Formula & Space group & Case & Functional & Minimum optical phonon frequency ω_min at the Γ point (imaginary modes negative) [cm-1] \\
\hline
orthorhombic TiV2Si6 & C222, #21 & - & LDA & 141.4 \\
GeSi3 & R3m & +4.5% biaxial strain in the (0001) plane & PET-MAD-S 1.6 (machine-learned potential) & 99.73 \\
alpha-LiAlO2 & - & - & PBEsol & 256.7 \\
trigonal ordered CdSe0.5Te0.5 & P3m1, #156 & biaxially strained by +3% in the (0001) plane & bond-order (force field) & 56.95 \\